Calculated properties

At the r²SCAN level, NbSr5N5 (Pbcm) (at 600 K) shows a median mean free path (MFP) of heat-conducting phonons of 13 nm, a median group velocity of heat-carrying phonons of 2.6 km s⁻¹ and a median heat-carrier lifetime of 4.6 ps.